First-principles data

Nb5WMn4 (P4/mmm), (101) surface, 6.0 Å film | PBEsol (remark: doubtful: the cells may be in different spin or electronic states, so their differences needn't come from the stated change) | work function 4.1 eV
CaCuO2 (#65), neutral Cu monovacancy (V_Cu) (4-fold site), 32-atom cell, from the pure elements | PET-OMat-S (machine-learned potential) | formation energy -0.2 eV
Rb2KAg3Sb2 (R-3m), Sr substituting for K, 1 in 4 | WC | calculated largest energy gap near the Fermi level 0.888 eV | calculated occupied-unoccupied gap 0.000 eV
Al2Ga6P7Sb (#1), neutral P monovacancy (V_P) (site 5 of 7), 32-atom cell | HSE06 | calculated largest energy gap near the Fermi level 0.298 eV | calculated occupied-unoccupied gap 0.298 eV | M_tot per cell 1 μ_B | maximum spin magnetic moment on a single atom 0.155 μ_B
NaTlCdTe2 (C2/m), neutral Li interstitial, 30-atom cell, from the pure elements | MACE-MPA-0 (machine-learned potential) | formation energy -0.9 eV
AlNbO4 (#109), Ge atom occupying an Al lattice site (Ge_Al), 1 in 6 | PBEsol (remark: doubtful) | energy of substitution 4.3 eV
ZrCuAl (P-62m), (10-10) surface, 11.3 Å film | HSE06 (remark: doubtful: it includes the strain energy of another functional's geometry) | surface energy σ 2.2 J m⁻²
Ba3NbO9Ti2 (#164) | rVV10 | density of states within about 0.4 eV of the Fermi energy 0.209 states/eV per atom
Ba2MgAu6Al (R-3m), (11-20) surface, 10.3 Å film | r2SCAN | mean NN distance 2.711 Å | film thickness (nucleus to nucleus) 9.567 Å | smallest interatomic separation 2.484 Å
Ga2I6Sn (#146) | MS0 | directional harmonic mean hole mass ⟨1/mh*⟩⁻¹ 1.230 mₑ
CaLa2Ru(100) (#12), 18.8 Å film | PBEsol | work function 2.7 eV
AsO6SbU (#8) | r2SCAN+D3(BJ) | a 13.22 Å | b-axis length 3.983 Å | lattice parameter c 5.004 Å | crystallographic density Dx 6.862 g/cc | mean NN distance 1.862 Å | ∠(a, c) of the conventional cell 103.0 degrees
C2N2TaZr3 (#166) | PET-OMAD-S (machine-learned potential) | formation energy -1.4 eV atom⁻¹
CuGe2SrZn(100) (#129), 8.6 Å film | PBEsol | work function 3.9 eV
BiCsMg (#129) | PET-MAD-S 1.6 (machine-learned potential) | K0 18 GPa
Zr2Ta2WC5 (C2/m), (100) surface, 13.8 Å film | r2SCAN+SOC (remark: doubtful: it includes the strain energy of another functional's geometry) | surface energy σ 3.3 J m⁻²
InSnBi (P3m1), neutral Sn-on-Bi antisite, 27-atom cell, from the pure elements | LDA (remark: doubtful: it includes the strain energy of another functional's geometry) | formation energy 0.0 eV
CoNbP (#189) | PBEsol+DMFT | highest long-lived on-site d-electron moment in the paramagnetic (PM) phase 0.138 μ_B | largest instantaneous d-shell moment m_inst 1.726 μ_B | quasiparticle mass enhancement 1/Z 1.237
CaGaI3 (C2/m), neutral Ca vacancy, 30-atom cell, from the pure elements | HSE06 (remark: doubtful: it includes the strain energy of another functional's geometry) | formation energy 4.7 eV
Ba3N2OZn(110) (#123), 14.4 Å film | HSE06 | CBM depth below vacuum 1.5 eV
AgBr4Cl2CuRb2 (#139) | WC | calculated largest energy gap near the Fermi level 1.957 eV | calculated occupied-unoccupied gap 0.000 eV
AgLaZn2(001) (#62), 15.3 Å film | HSE06 | density of states within about 0.2 eV of the Fermi energy 0.641 states/eV per atom
CoFe2Ga (#123), Sn atom occupying a Ga lattice site (Sn_Ga), 1 in 8 | PBEsol | energy of substitution 0.9 eV
Pt3Zn2, film with its surfaces parallel to the (0001) planes, about 11 Å thick ({111} on the underlying cubic axes), with Rh for the outermost Pt | PBEsol | work function 5.3 eV